First-principles data

Formula  Symmetry  Case  Theory  Remark  Substitution energy [eV]
Sn3Si5C6Ge2  P1, No. 1  Al on the Si site (Al(Si)) (site 5 of 5), 1 in 10  HSE06 hybrid DFT  -  -1.4
tetradymite-type Sb2SeTe2  R-3m  Bi substituting for Se, 1 in 7  optB88-vdW  -  1.6
Nb6CN5  P-6m2, No. 187  O on the N site (O(N)) (site 2 of 3), 1 in 20  r²SCAN+rVV10  -  -1.5
wurtzite InN  P63mc  Cl substituting for N, 1 in 18  r2SCAN meta-GGA  doubtful  0.7
Ba2SnBi2  Cc, No. 9  La on the Ba site (La(Ba)) (7-fold site), 1 in 12  MACE-MPA-0 (machine-learned potential)  -  0.2
Hg2Zn3SeTe4  Cm, No. 8  Sb on the Te site (Sb(Te)) (site 3 of 4), 1 in 12  HSE06 hybrid DFT  doubtful: it includes the strain energy of another functional's geometry  1.7
CoAgAl3  P3m1, No. 156  Sn on the Al site (Sn(Al)) (8-fold site), 1 in 18  DFT (PBEsol)  -  0.4
Rb6HgS4  P6_3mc, No. 186  P on the S site (P(S)) (8-fold site), 1 in 16  DFT-LDA  doubtful: it includes the strain energy of another functional's geometry  3.3
Hg8SeTe7  P-42m, No. 111  Bi on the Te site (Bi(Te)) (site 2 of 4), 1 in 14  r²SCAN+SOC  doubtful: it includes the strain energy of another functional's geometry  1.0
K3SeO4F  I4/mcm, No. 140  Cl on the F site (Cl(F)), 1 in 4  DFT-LDA  doubtful: it includes the strain energy of another functional's geometry  1.8
Ti4CP2N  P-3m1, No. 164  Sb on the P site (Sb(P)), 1 in 8  mBEEF  doubtful: it includes the strain energy of another functional's geometry  2.2
HgRhF6  R-3, No. 148  Au on the Hg site (Au(Hg)), 1 in 4  MACE-MPA-0 (machine-learned potential)  -  1.9